Calculated properties

SnPt2S6, sheet by HSE03 => electron affinity 4.43 eV
hexagonal YTeCl(11-20) in P63mc, thickness t = 4.2 Å by HSE06@PBE => electron affinity 3.22 eV